First-principles data

Within TASK on r2SCAN+rVV10 geometries, an MFM capacitor at V = 0 (film: Pca21 Hf0.5Zr0.5O2 (001), both electrodes: Mo (110)) (8 cation planes thick, ordered alloy, bcc Mo strained to fit the film, abrupt single-domain model, polarization counted from cubic fluorite, with Ta in place of all the outermost cations and 1/2 O added for each outermost cation at its top interface, polarized away from the top interface) (remark: not checked against measurements) is found to have an n-type Schottky barrier shift at the top interface with respect to the stoichiometric case of 0.45 eV.